Relaxed structures from a DFT study of the reaction O-AlBr2* + NH3 → O-AlBr(NH2)* + HBr (co-reactant's ligand exchange; following O-H* + AlBr3 → O-AlBr2* + HBr; the grafted Al is bonded to one O and one OH of the surface) on α-cristobalite SiO2(101) with 4.9 single silanols per nm²

They can include metastable forms, forms that only their symmetry keeps from distorting, and reference structures, such as a clean host or a free molecule. Many lattices were held, and may come from another functional. Learned potentials proposed many of the starting structures, and made any amorphous part.

A slab (1 Al, 2 Br, 18 H, 1 N, 64 O and 32 Si atoms), relaxed in r2SCAN+rVV10 with the first 40 atoms held:
118
Lattice="12.8567 0 0 -2.0524 12.6918 0 0 0 25" pbc="T T F"
H 7.08 2.814 6
H 3.353 5.987 6
H -0.375 9.16 6
H 8.755 12.333 6
H 1.73 0.184 6.474
H 10.859 3.357 6.474
H 7.132 6.53 6.474
H 3.405 9.703 6.474
O 5.86 1.102 7.332
O 2.133 4.275 7.332
O 11.262 7.448 7.332
O 7.535 10.621 7.332
Si 6.589 2.542 7.355
Si 2.862 5.715 7.355
Si -0.866 8.888 7.355
Si 8.264 12.061 7.355
Si 2.254 0.294 7.843
O 9.266 0.518 7.774
Si 11.383 3.467 7.843
O 5.539 3.691 7.774
Si 7.656 6.64 7.843
O 1.812 6.864 7.774
Si 3.929 9.813 7.843
O 10.942 10.037 7.774
O 0 2.816 7.898
O 9.129 5.989 7.898
O 5.402 9.162 7.898
O 1.675 12.335 7.898
Si 5.232 0.017 8.345
O 2.383 1.84 8.29
Si 1.505 3.19 8.345
O 11.512 5.013 8.29
Si 10.634 6.363 8.345
O 7.785 8.186 8.29
Si 6.907 9.536 8.345
O 4.058 11.358 8.29
O 7.806 2.577 8.414
O 4.078 5.75 8.414
O 0.351 8.923 8.414
O 9.48 12.096 8.414
Si 9.11 1.721 8.85
O 10.409 2.679 8.865
Si 5.378 4.89 8.852
O 6.679 5.849 8.866
Si 1.651 8.066 8.852
O 2.955 9.02 8.867
Si 10.775 11.237 8.851
O -0.773 12.187 8.868
O 5.241 0.635 9.839
O 1.538 3.838 9.819
O 10.678 7.017 9.817
O 6.906 10.178 9.829
O 8.946 1.144 10.349
O 5.197 4.293 10.342
O 10.528 10.659 10.337
O 1.465 7.49 10.352
O 0.168 2.111 11.235
O 9.236 5.327 11.197
Si 4.619 0.388 11.309
Si 0.901 3.554 11.268
Si 10.017 6.745 11.257
O 5.507 8.51 11.287
Si 6.292 9.928 11.297
O 1.81 11.649 11.312
O -0.15 4.731 11.619
O 8.988 7.934 11.609
O 3.596 1.583 11.678
O 5.281 11.122 11.697
Si 11.084 10.814 11.85
Si 9.47 1.368 11.866
Si 5.711 4.495 11.866
Si 1.95 7.664 11.885
O -0.303 10.159 11.938
O 10.933 0.737 12.103
O 7.189 3.887 12.086
O 3.43 7.056 12.116
O 9.596 2.934 12.238
O 5.826 6.064 12.224
Si 8.728 4.291 12.342
O 2.06 9.213 12.336
O -1.62 12.369 12.265
O 5.814 0.444 12.404
Si 12.487 1.074 12.37
O 2.075 3.612 12.377
O 11.18 6.748 12.382
Si 4.978 7.426 12.372
O 7.484 9.949 12.386
Si 1.192 10.592 12.38
O 8.413 0.617 12.828
Si 3.383 2.75 12.786
O 4.682 3.716 12.84
Si -0.37 5.87 12.751
O 0.918 6.85 12.834
Si 8.78 9.06 12.758
O 10.074 10.026 12.84
Si 5.098 12.306 12.78
O -0.149 1.759 13.832
O 8.929 4.988 13.802
O 1.261 11.218 13.844
O 5.15 8.033 13.877
H 0.749 1.705 14.192
O 2.991 2.149 14.24
H 9.826 4.936 14.163
O -0.732 5.176 14.179
H 6.064 8.16 14.173
O 8.401 8.347 14.172
O 4.911 11.616 14.248
H 8.77 7.473 14.342
H -0.331 4.321 14.374
H 3.605 1.59 14.737
H 2.899 8.785 14.883
H 3.935 10.044 14.894
H 4.57 12.204 14.941
N 3.134 9.635 15.395
Al 1.659 10.908 15.472
H 3.468 9.334 16.308
Br 4.684 0.1 16.418
Br 0.074 9.933 16.753

A slab (1 Al, 2 Br, 18 H, 1 N, 64 O and 32 Si atoms), relaxed in r2SCAN+rVV10 with the first 40 atoms held:
118
Lattice="12.8567 0 0 -2.0524 12.6918 0 0 0 25" pbc="T T F"
H 7.08 2.814 6
H 3.353 5.987 6
H -0.375 9.16 6
H 8.755 12.333 6
H 1.73 0.184 6.474
H 10.859 3.357 6.474
H 7.132 6.53 6.474
H 3.405 9.703 6.474
O 5.86 1.102 7.332
O 2.133 4.275 7.332
O 11.262 7.448 7.332
O 7.535 10.621 7.332
Si 6.589 2.542 7.355
Si 2.862 5.715 7.355
Si -0.866 8.888 7.355
Si 8.264 12.061 7.355
Si 2.254 0.294 7.843
O 9.266 0.518 7.774
Si 11.383 3.467 7.843
O 5.539 3.691 7.774
Si 7.656 6.64 7.843
O 1.812 6.864 7.774
Si 3.929 9.813 7.843
O 10.942 10.037 7.774
O 0 2.816 7.898
O 9.129 5.989 7.898
O 5.402 9.162 7.898
O 1.675 12.335 7.898
Si 5.232 0.017 8.345
O 2.383 1.84 8.29
Si 1.505 3.19 8.345
O 11.512 5.013 8.29
Si 10.634 6.363 8.345
O 7.785 8.186 8.29
Si 6.907 9.536 8.345
O 4.058 11.358 8.29
O 7.806 2.577 8.414
O 4.078 5.75 8.414
O 0.351 8.923 8.414
O 9.48 12.096 8.414
Si 9.104 1.719 8.849
O 10.409 2.67 8.87
Si 5.382 4.898 8.854
O 6.684 5.851 8.863
Si 1.65 8.065 8.855
O 2.956 9.019 8.866
Si 10.774 11.236 8.852
O -0.776 12.188 8.868
O 5.235 0.634 9.847
O 1.533 3.788 9.845
O 10.665 7.001 9.825
O 6.981 10.195 9.81
O 8.875 1.141 10.345
O 10.519 10.649 10.333
O 5.215 4.37 10.37
O 1.458 7.486 10.351
O 5.531 8.441 11.124
O 9.304 5.25 11.227
Si 6.31 9.853 11.22
O 1.71 11.663 11.231
Si 4.561 0.372 11.297
O 0.094 2.123 11.295
Si 0.9 3.531 11.308
Si 10.027 6.701 11.27
O -0.115 4.748 11.637
O 8.958 7.861 11.627
O 5.236 11.019 11.56
O 3.613 1.6 11.714
Si 9.414 1.296 11.863
Si 5.702 4.566 11.905
Si 1.943 7.705 11.883
Si 11.051 10.792 11.856
O 10.876 0.653 12.018
O -0.342 10.136 11.974
O 7.177 3.951 12.128
O 3.431 7.105 12.093
O 9.506 2.838 12.318
O 5.815 6.126 12.343
Si 4.967 7.494 12.324
O 2.058 9.265 12.265
O -1.673 12.345 12.284
O 5.763 0.305 12.408
Si 12.411 1.039 12.377
O 2.055 3.547 12.434
Si 8.734 4.258 12.386
O 11.192 6.752 12.388
O 7.436 9.885 12.373
Si 1.16 10.616 12.36
Si 5.058 12.185 12.635
O 8.375 0.455 12.81
O 4.655 3.789 12.835
Si -0.345 5.891 12.761
O 0.924 6.89 12.84
Si 8.747 9.007 12.754
O 10.023 9.993 12.825
Si 3.413 2.755 12.851
O 5.175 8.366 13.713
O 12.568 1.71 13.843
O 8.975 4.967 13.833
O 1.276 11.308 13.777
H 4.864 10.283 14.006
H 6.04 8.239 14.137
O 4.876 11.273 14.087
H 9.88 4.919 14.178
O -0.714 5.21 14.194
O 8.358 8.318 14.176
O 3.363 2.2 14.351
H 8.71 7.438 14.357
H 0.087 1.154 14.547
H -0.226 4.422 14.457
H 2.713 1.562 14.68
H 4.26 11.608 14.892
Al 1.199 11.221 15.496
H 0.591 8.843 15.783
N 1.206 9.564 16.137
Br -0.545 12.684 16.118
Br 3.174 12.298 16.307
H 1.453 9.336 17.089

A slab (1 Al, 2 Br, 18 H, 1 N, 64 O and 32 Si atoms), relaxed in r2SCAN+rVV10 with the first 40 atoms held:
118
Lattice="12.8567 0 0 -2.0524 12.6918 0 0 0 25" pbc="T T F"
H 7.08 2.814 6
H 3.353 5.987 6
H -0.375 9.16 6
H 8.755 12.333 6
H 1.73 0.184 6.474
H 10.859 3.357 6.474
H 7.132 6.53 6.474
H 3.405 9.703 6.474
O 5.86 1.102 7.332
O 2.133 4.275 7.332
O 11.262 7.448 7.332
O 7.535 10.621 7.332
Si 6.589 2.542 7.355
Si 2.862 5.715 7.355
Si -0.866 8.888 7.355
Si 8.264 12.061 7.355
Si 2.254 0.294 7.843
O 9.266 0.518 7.774
Si 11.383 3.467 7.843
O 5.539 3.691 7.774
Si 7.656 6.64 7.843
O 1.812 6.864 7.774
Si 3.929 9.813 7.843
O 10.942 10.037 7.774
O 0 2.816 7.898
O 9.129 5.989 7.898
O 5.402 9.162 7.898
O 1.675 12.335 7.898
Si 5.232 0.017 8.345
O 2.383 1.84 8.29
Si 1.505 3.19 8.345
O 11.512 5.013 8.29
Si 10.634 6.363 8.345
O 7.785 8.186 8.29
Si 6.907 9.536 8.345
O 4.058 11.358 8.29
O 7.806 2.577 8.414
O 4.078 5.75 8.414
O 0.351 8.923 8.414
O 9.48 12.096 8.414
Si 5.38 4.897 8.847
Si 9.102 1.72 8.851
O 10.411 2.669 8.868
O 6.683 5.849 8.865
Si 1.65 8.064 8.856
O 2.955 9.018 8.866
Si 10.775 11.24 8.854
O -0.772 12.189 8.869
O 5.249 0.628 9.845
O 1.555 3.795 9.84
O 10.686 6.999 9.823
O 6.959 10.173 9.821
O 8.864 1.168 10.348
O 1.447 7.48 10.349
O 5.187 4.342 10.351
O 10.53 10.698 10.358
O 9.277 5.29 11.232
O 5.506 8.495 11.226
Si 4.633 0.357 11.315
O 0.149 2.089 11.273
Si 0.917 3.519 11.292
Si 10.047 6.716 11.27
Si 6.307 9.902 11.265
O 1.808 11.629 11.291
O -0.119 4.708 11.627
O 9.008 7.899 11.616
O 5.297 11.109 11.604
O 3.625 1.565 11.694
Si 9.406 1.321 11.864
Si 5.722 4.534 11.865
Si 1.962 7.644 11.878
Si 11.07 10.811 11.878
O 10.877 0.666 11.966
O 7.19 3.89 12.042
O 3.45 7.035 12.038
O -0.31 10.183 11.964
O 9.555 2.871 12.315
O 5.844 6.089 12.299
O 2.058 9.198 12.307
O 5.811 0.376 12.429
Si 12.391 1.055 12.361
O 2.071 3.528 12.426
Si 8.729 4.258 12.361
O 11.214 6.719 12.387
Si 4.977 7.453 12.356
O 7.474 9.894 12.383
Si 1.208 10.576 12.379
O -1.692 12.353 12.395
O 8.397 0.53 12.845
Si 3.431 2.741 12.793
O 4.694 3.745 12.827
Si -0.334 5.845 12.768
O 0.958 6.811 12.835
Si 8.778 9.018 12.766
Si 5.085 12.205 12.774
O 10.072 9.985 12.853
O 8.986 4.896 13.84
O 5.228 8.096 13.831
O 1.291 11.23 13.826
O 12.528 1.677 13.86
H 12.379 2.622 13.998
H 8.686 5.799 14.01
H 4.918 8.997 14.003
O 4.915 11.357 14.147
O -0.591 5.087 14.186
O 8.515 8.258 14.182
O 3.219 2.136 14.292
H 11.357 5.14 14.506
H 7.595 8.285 14.476
H 4.007 1.835 14.769
H 4.401 11.748 14.871
H -1.247 12.495 14.966
H 1.93 0.977 15.089
N 1.613 0.094 15.517
Al 1.019 11.5 15.479
Br 4.828 0.026 16.396
H 1.267 0.309 16.45
Br 0.373 9.728 16.721

A slab (1 Al, 2 Br, 18 H, 1 N, 64 O and 32 Si atoms), relaxed in r2SCAN+rVV10 with the first 40 atoms held:
118
Lattice="12.8567 0 0 -2.0524 12.6918 0 0 0 25" pbc="T T F"
H 7.08 2.814 6
H 3.353 5.987 6
H -0.375 9.16 6
H 8.755 12.333 6
H 1.73 0.184 6.474
H 10.859 3.357 6.474
H 7.132 6.53 6.474
H 3.405 9.703 6.474
O 5.86 1.102 7.332
O 2.133 4.275 7.332
O 11.262 7.448 7.332
O 7.535 10.621 7.332
Si 6.589 2.542 7.355
Si 2.862 5.715 7.355
Si -0.866 8.888 7.355
Si 8.264 12.061 7.355
Si 2.254 0.294 7.843
O 9.266 0.518 7.774
Si 11.383 3.467 7.843
O 5.539 3.691 7.774
Si 7.656 6.64 7.843
O 1.812 6.864 7.774
Si 3.929 9.813 7.843
O 10.942 10.037 7.774
O 0 2.816 7.898
O 9.129 5.989 7.898
O 5.402 9.162 7.898
O 1.675 12.335 7.898
Si 5.232 0.017 8.345
O 2.383 1.84 8.29
Si 1.505 3.19 8.345
O 11.512 5.013 8.29
Si 10.634 6.363 8.345
O 7.785 8.186 8.29
Si 6.907 9.536 8.345
O 4.058 11.358 8.29
O 7.806 2.577 8.414
O 4.078 5.75 8.414
O 0.351 8.923 8.414
O 9.48 12.096 8.414
Si 9.11 1.721 8.849
O 10.409 2.679 8.865
Si 5.379 4.891 8.852
O 6.679 5.85 8.866
Si 1.651 8.066 8.852
O 2.955 9.02 8.868
Si 10.775 11.237 8.852
O -0.773 12.187 8.868
O 5.239 0.637 9.839
O 1.539 3.841 9.817
O 10.681 7.014 9.817
O 6.904 10.175 9.83
O 8.947 1.146 10.349
O 5.198 4.292 10.343
O 10.525 10.663 10.339
O 1.46 7.493 10.354
O 0.168 2.107 11.226
O 9.223 5.332 11.195
Si 4.617 0.386 11.309
Si 0.896 3.554 11.263
Si 10.012 6.746 11.254
O 5.499 8.513 11.292
Si 6.289 9.928 11.3
O 1.81 11.646 11.308
O -0.159 4.727 11.612
O 8.989 7.941 11.599
O 3.591 1.58 11.677
O 5.281 11.126 11.697
Si 9.466 1.374 11.868
Si 5.704 4.497 11.869
Si 1.941 7.663 11.888
O -0.308 10.165 11.941
Si 11.079 10.818 11.853
O 10.93 0.746 12.11
O 7.182 3.891 12.1
O 3.421 7.056 12.118
O 9.591 2.941 12.237
O 5.816 6.067 12.227
Si 8.722 4.297 12.343
O 2.048 9.211 12.344
O -1.625 12.372 12.271
O 5.81 0.443 12.404
Si 12.485 1.08 12.369
O 2.068 3.612 12.373
O 11.171 6.742 12.383
Si 4.968 7.429 12.377
O 7.48 9.948 12.389
Si 1.188 10.595 12.381
Si -0.378 5.862 12.748
O 8.409 0.623 12.829
Si 3.375 2.749 12.783
O 4.672 3.717 12.839
O 0.908 6.845 12.833
Si 8.778 9.058 12.756
O 10.069 10.028 12.843
Si 5.096 12.309 12.782
O -0.143 1.776 13.825
O 8.931 4.998 13.802
O 1.26 11.231 13.841
O 5.134 8.034 13.882
H 0.759 1.73 14.176
O 2.974 2.149 14.236
H 9.833 4.952 14.154
O -0.735 5.155 14.171
H 6.046 8.171 14.179
O 8.406 8.328 14.163
H -0.371 4.275 14.33
H 8.738 7.432 14.297
O 4.911 11.619 14.251
H 3.585 1.588 14.736
H 2.887 8.813 14.876
H 3.927 10.068 14.912
H 4.582 12.211 14.946
N 3.12 9.654 15.402
Al 1.651 10.934 15.472
H 3.445 9.342 16.314
Br 4.689 0.124 16.409
Br 0.051 9.984 16.751

A slab (1 Al, 2 Br, 18 H, 1 N, 64 O and 32 Si atoms), relaxed in r2SCAN+rVV10 with the first 40 atoms held:
118
Lattice="12.8567 0 0 -2.0524 12.6918 0 0 0 25" pbc="T T F"
H 7.08 2.814 6
H 3.353 5.987 6
H -0.375 9.16 6
H 8.755 12.333 6
H 1.73 0.184 6.474
H 10.859 3.357 6.474
H 7.132 6.53 6.474
H 3.405 9.703 6.474
O 5.86 1.102 7.332
O 2.133 4.275 7.332
O 11.262 7.448 7.332
O 7.535 10.621 7.332
Si 6.589 2.542 7.355
Si 2.862 5.715 7.355
Si -0.866 8.888 7.355
Si 8.264 12.061 7.355
Si 2.254 0.294 7.843
O 9.266 0.518 7.774
Si 11.383 3.467 7.843
O 5.539 3.691 7.774
Si 7.656 6.64 7.843
O 1.812 6.864 7.774
Si 3.929 9.813 7.843
O 10.942 10.037 7.774
O 0 2.816 7.898
O 9.129 5.989 7.898
O 5.402 9.162 7.898
O 1.675 12.335 7.898
Si 5.232 0.017 8.345
O 2.383 1.84 8.29
Si 1.505 3.19 8.345
O 11.512 5.013 8.29
Si 10.634 6.363 8.345
O 7.785 8.186 8.29
Si 6.907 9.536 8.345
O 4.058 11.358 8.29
O 7.806 2.577 8.414
O 4.078 5.75 8.414
O 0.351 8.923 8.414
O 9.48 12.096 8.414
Si 1.646 8.064 8.845
Si 9.104 1.717 8.861
O 10.408 2.672 8.868
Si 5.378 4.896 8.855
O 6.683 5.847 8.866
O 2.954 9.015 8.869
Si 10.786 11.239 8.854
O -0.775 12.202 8.864
O 5.228 0.678 9.818
O 1.531 3.836 9.82
O 10.634 6.993 9.831
O 6.966 10.172 9.825
O 1.399 7.456 10.319
O 8.909 1.14 10.365
O 5.176 4.36 10.368
O 10.646 10.661 10.355
O 0.029 2.179 11.203
Si 0.831 3.587 11.245
O 5.514 8.477 11.197
O 1.743 11.693 11.232
Si 4.562 0.424 11.264
O 9.219 5.326 11.291
Si 9.987 6.757 11.288
Si 6.307 9.889 11.263
O 3.563 1.63 11.65
O -0.179 4.801 11.574
O 8.971 7.964 11.636
O 5.257 11.085 11.577
Si 1.911 7.666 11.836
Si 9.376 1.331 11.909
Si 5.644 4.56 11.907
Si -1.74 10.895 11.891
O 3.385 7.02 11.998
O 7.109 3.935 12.136
O 10.857 0.742 12.158
O 2.071 9.228 12.185
O -0.275 10.296 12.204
O -1.647 12.472 12.242
O 9.454 2.889 12.312
O 5.755 6.116 12.346
Si 4.896 7.483 12.318
O 5.766 0.429 12.352
Si 12.405 1.14 12.359
O 1.972 3.584 12.389
Si 8.655 4.292 12.414
O 11.166 6.793 12.395
O 7.435 9.908 12.417
Si 1.299 10.637 12.397
Si -0.387 5.907 12.743
Si 5.001 12.226 12.683
O 8.343 0.486 12.849
Si 3.318 2.776 12.776
O 4.584 3.776 12.843
O 0.895 6.894 12.831
Si 8.801 9.102 12.789
O 10.036 10.141 12.822
O 5.038 8.347 13.696
O -0.21 1.843 13.815
O 1.715 11.248 13.81
O 8.82 4.959 13.886
H 0.708 1.846 14.125
H 4.907 10.459 14.091
O 4.56 11.373 14.063
O 2.971 2.137 14.228
H 9.722 5.075 14.214
O -0.716 5.168 14.155
H -0.428 4.252 14.251
O 8.724 8.453 14.266
H 8.209 7.648 14.378
H 4.505 8.155 14.48
H 3.726 1.825 14.763
Al 2.806 11.47 15.137
Br 5.54 0.926 15.834
H 0.571 12.376 16.053
Br 3.501 9.558 16.323
H 0.635 10.76 16.332
N 1.175 11.621 16.369
H 1.413 11.798 17.341

A slab (1 Al, 1 Br, 17 H, 1 N, 64 O and 32 Si atoms), relaxed in r2SCAN+rVV10 with the first 40 atoms held:
116
Lattice="12.8567 0 0 -2.0524 12.6918 0 0 0 25" pbc="T T F"
H 7.08 2.814 6
H 3.353 5.987 6
H -0.375 9.16 6
H 8.755 12.333 6
H 1.73 0.184 6.474
H 10.859 3.357 6.474
H 7.132 6.53 6.474
H 3.405 9.703 6.474
O 5.86 1.102 7.332
O 2.133 4.275 7.332
O 11.262 7.448 7.332
O 7.535 10.621 7.332
Si 6.589 2.542 7.355
Si 2.862 5.715 7.355
Si -0.866 8.888 7.355
Si 8.264 12.061 7.355
Si 2.254 0.294 7.843
O 9.266 0.518 7.774
Si 11.383 3.467 7.843
O 5.539 3.691 7.774
Si 7.656 6.64 7.843
O 1.812 6.864 7.774
Si 3.929 9.813 7.843
O 10.942 10.037 7.774
O 0 2.816 7.898
O 9.129 5.989 7.898
O 5.402 9.162 7.898
O 1.675 12.335 7.898
Si 5.232 0.017 8.345
O 2.383 1.84 8.29
Si 1.505 3.19 8.345
O 11.512 5.013 8.29
Si 10.634 6.363 8.345
O 7.785 8.186 8.29
Si 6.907 9.536 8.345
O 4.058 11.358 8.29
O 7.806 2.577 8.414
O 4.078 5.75 8.414
O 0.351 8.923 8.414
O 9.48 12.096 8.414
Si 1.645 8.063 8.846
Si 9.107 1.72 8.854
O 10.409 2.674 8.867
Si 5.377 4.896 8.859
O 6.682 5.848 8.865
O 2.954 9.014 8.869
Si 10.784 11.237 8.854
O -0.774 12.198 8.863
O 5.242 0.665 9.825
O 1.536 3.837 9.819
O 10.647 7.009 9.822
O 6.944 10.158 9.836
O 1.394 7.448 10.314
O 10.618 10.651 10.347
O 8.928 1.147 10.362
O 5.181 4.365 10.374
O 0.067 2.174 11.218
O 9.201 5.342 11.239
O 1.74 11.684 11.229
Si 4.543 0.421 11.257
Si 0.859 3.589 11.257
Si 9.984 6.764 11.269
O 5.501 8.478 11.252
Si 6.305 9.88 11.284
O 3.556 1.633 11.624
O -0.167 4.793 11.58
O 8.967 7.968 11.618
O 5.265 11.091 11.61
Si 1.902 7.658 11.833
Si 9.417 1.37 11.894
Si 5.639 4.551 11.92
Si -1.754 10.877 11.881
O 3.371 7.005 12
O 7.119 3.947 12.139
O -0.292 10.255 12.15
O 10.882 0.77 12.167
O 2.071 9.222 12.17
O -1.64 12.45 12.223
O 9.481 2.928 12.29
O 5.747 0.43 12.366
Si 12.445 1.134 12.373
O 2.006 3.606 12.393
Si 8.664 4.322 12.385
O 5.736 6.105 12.377
O 11.149 6.774 12.388
Si 4.873 7.471 12.359
O 7.438 9.915 12.431
Si 1.269 10.616 12.377
Si 5.029 12.285 12.647
Si -0.396 5.901 12.742
O 8.356 0.547 12.831
Si 3.319 2.745 12.799
O 0.879 6.897 12.828
Si 8.798 9.086 12.79
O 10.025 10.133 12.823
O 4.606 3.734 12.852
O 4.97 8.322 13.747
O -0.149 1.811 13.83
O 8.863 5.014 13.845
O 1.65 11.227 13.798
O 4.608 11.543 14.117
H 0.766 1.767 14.152
O 2.975 2.065 14.21
H 9.772 5.063 14.175
O -0.746 5.168 14.151
O 8.682 8.402 14.246
H -0.367 4.295 14.31
H 8.427 7.474 14.291
H 5.059 10.701 14.312
H 4.413 8.109 14.505
H 3.66 1.496 14.703
Al 2.871 11.575 14.945
N 4.76 0.572 15.611
H 5.614 1.118 15.669
Br 3.22 9.82 16.388
H 4.334 0.639 16.531

A slab (1 Al, 1 Br, 17 H, 1 N, 64 O and 32 Si atoms), relaxed in r2SCAN+rVV10 with the first 40 atoms held:
116
Lattice="12.8567 0 0 -2.0524 12.6918 0 0 0 25" pbc="T T F"
H 7.08 2.814 6
H 3.353 5.987 6
H -0.375 9.16 6
H 8.755 12.333 6
H 1.73 0.184 6.474
H 10.859 3.357 6.474
H 7.132 6.53 6.474
H 3.405 9.703 6.474
O 5.86 1.102 7.332
O 2.133 4.275 7.332
O 11.262 7.448 7.332
O 7.535 10.621 7.332
Si 6.589 2.542 7.355
Si 2.862 5.715 7.355
Si -0.866 8.888 7.355
Si 8.264 12.061 7.355
Si 2.254 0.294 7.843
O 9.266 0.518 7.774
Si 11.383 3.467 7.843
O 5.539 3.691 7.774
Si 7.656 6.64 7.843
O 1.812 6.864 7.774
Si 3.929 9.813 7.843
O 10.942 10.037 7.774
O 0 2.816 7.898
O 9.129 5.989 7.898
O 5.402 9.162 7.898
O 1.675 12.335 7.898
Si 5.232 0.017 8.345
O 2.383 1.84 8.29
Si 1.505 3.19 8.345
O 11.512 5.013 8.29
Si 10.634 6.363 8.345
O 7.785 8.186 8.29
Si 6.907 9.536 8.345
O 4.058 11.358 8.29
O 7.806 2.577 8.414
O 4.078 5.75 8.414
O 0.351 8.923 8.414
O 9.48 12.096 8.414
Si 9.107 1.719 8.856
O 10.408 2.675 8.868
Si 5.378 4.895 8.858
O 6.682 5.849 8.864
Si 1.65 8.063 8.851
O 2.954 9.02 8.866
Si 10.783 11.237 8.857
O -0.776 12.197 8.864
O 5.226 0.669 9.824
O 1.512 3.843 9.815
O 10.644 7.005 9.824
O 6.944 10.19 9.817
O 1.448 7.46 10.333
O 8.924 1.145 10.363
O 5.192 4.354 10.371
O 10.607 10.652 10.353
O 0.03 2.206 11.241
O 9.171 5.358 11.248
O 5.453 8.515 11.188
Si 6.253 9.919 11.239
O 1.667 11.749 11.243
Si 4.508 0.466 11.255
Si 0.822 3.623 11.252
Si 9.96 6.776 11.263
O 5.212 11.126 11.549
O 3.549 1.706 11.605
O -0.198 4.84 11.558
O 8.942 7.991 11.582
Si 9.385 1.369 11.903
Si 5.631 4.573 11.919
Si 1.905 7.719 11.866
Si 11.063 10.885 11.896
O 3.381 7.117 12.131
O 10.851 0.785 12.202
O 7.101 3.965 12.191
O 2.034 9.293 12.168
O -0.332 10.283 12.196
O -1.693 12.46 12.229
O 9.45 2.931 12.287
O 5.756 6.14 12.312
O 5.713 0.459 12.366
Si 12.415 1.156 12.394
O 1.974 3.671 12.378
Si 8.654 4.332 12.401
O 11.111 6.807 12.399
Si 4.918 7.517 12.362
O 7.383 9.964 12.391
Si 1.225 10.678 12.402
Si 4.982 12.284 12.632
Si -0.416 5.943 12.73
Si 8.72 9.106 12.741
O 8.313 0.542 12.827
Si 3.284 2.806 12.788
O 0.851 6.946 12.821
O 9.979 10.114 12.825
O 4.572 3.796 12.857
O -0.156 1.826 13.848
O 5.138 8.312 13.779
O 1.618 11.296 13.815
O 8.916 5.017 13.856
O -0.765 5.201 14.137
O 4.547 11.481 14.06
H 0.768 1.797 14.152
O 2.913 2.116 14.186
H 9.833 4.987 14.171
H 6.007 8.197 14.192
O 8.366 8.382 14.154
H 4.887 10.57 14.172
H -0.335 4.358 14.323
H 8.752 7.515 14.327
H 3.627 1.575 14.693
Al 2.84 11.709 14.948
H 5.636 1.36 15.098
N 4.862 0.785 15.416
H 4.784 0.958 16.414
Br 3.057 10.206 16.632

A slab (1 Al, 1 Br, 17 H, 1 N, 64 O and 32 Si atoms), relaxed in r2SCAN+rVV10 with the first 40 atoms held:
116
Lattice="12.8567 0 0 -2.0524 12.6918 0 0 0 25" pbc="T T F"
H 7.08 2.814 6
H 3.353 5.987 6
H -0.375 9.16 6
H 8.755 12.333 6
H 1.73 0.184 6.474
H 10.859 3.357 6.474
H 7.132 6.53 6.474
H 3.405 9.703 6.474
O 5.86 1.102 7.332
O 2.133 4.275 7.332
O 11.262 7.448 7.332
O 7.535 10.621 7.332
Si 6.589 2.542 7.355
Si 2.862 5.715 7.355
Si -0.866 8.888 7.355
Si 8.264 12.061 7.355
Si 2.254 0.294 7.843
O 9.266 0.518 7.774
Si 11.383 3.467 7.843
O 5.539 3.691 7.774
Si 7.656 6.64 7.843
O 1.812 6.864 7.774
Si 3.929 9.813 7.843
O 10.942 10.037 7.774
O 0 2.816 7.898
O 9.129 5.989 7.898
O 5.402 9.162 7.898
O 1.675 12.335 7.898
Si 5.232 0.017 8.345
O 2.383 1.84 8.29
Si 1.505 3.19 8.345
O 11.512 5.013 8.29
Si 10.634 6.363 8.345
O 7.785 8.186 8.29
Si 6.907 9.536 8.345
O 4.058 11.358 8.29
O 7.806 2.577 8.414
O 4.078 5.75 8.414
O 0.351 8.923 8.414
O 9.48 12.096 8.414
Si 1.649 8.063 8.85
Si 9.108 1.721 8.853
O 10.409 2.676 8.867
Si 5.378 4.892 8.853
O 6.679 5.85 8.865
O 2.953 9.02 8.866
Si 10.785 11.237 8.859
O -0.775 12.2 8.864
O 5.217 0.674 9.821
O 1.518 3.86 9.807
O 10.653 7.014 9.82
O 6.917 10.178 9.828
O 5.194 4.307 10.349
O 1.445 7.45 10.329
O 8.927 1.152 10.36
O 10.636 10.661 10.363
O 0.071 2.202 11.228
Si 0.836 3.632 11.244
O 9.165 5.386 11.236
Si 4.53 0.464 11.265
Si 9.968 6.794 11.258
O 5.439 8.554 11.272
Si 6.253 9.95 11.276
O 1.709 11.737 11.273
O 3.541 1.685 11.627
O -0.199 4.831 11.562
O 8.964 8.019 11.577
O 5.245 11.179 11.605
Si 9.42 1.398 11.886
Si 5.662 4.544 11.883
Si 1.919 7.691 11.859
Si -1.758 10.894 11.906
O 7.131 3.931 12.15
O 3.388 7.067 12.108
O 10.881 0.789 12.162
O 9.516 2.964 12.246
O 5.792 6.118 12.219
O 2.058 9.262 12.168
O -0.296 10.296 12.223
O -1.66 12.47 12.242
O 5.739 0.505 12.356
Si 12.437 1.162 12.381
O 2.001 3.694 12.358
Si 8.673 4.337 12.378
O 11.12 6.81 12.395
Si 4.924 7.469 12.372
O 7.41 9.986 12.405
Si 1.273 10.657 12.423
Si -0.414 5.937 12.731
Si 8.745 9.125 12.745
Si 5.014 12.361 12.669
O 8.356 0.608 12.839
Si 3.304 2.826 12.766
O 4.604 3.788 12.844
O 0.861 6.93 12.822
O 10.009 10.127 12.834
O -0.169 1.85 13.834
O 8.911 5.015 13.84
O 1.706 11.245 13.84
O 5.1 8.104 13.86
O -0.764 5.199 14.14
O 4.602 11.658 14.137
H 0.745 1.822 14.163
O 2.869 2.188 14.186
H 9.819 4.968 14.176
H 5.996 8.114 14.222
O 8.4 8.395 14.157
H -0.358 4.341 14.313
H 8.788 7.528 14.323
H 5.195 11.038 14.596
H 3.485 1.686 14.752
Al 2.923 11.347 15.052
H 3.622 9.03 15.589
N 3.536 9.958 15.982
Br 4.722 0.555 16.321
H 3.43 9.886 16.983
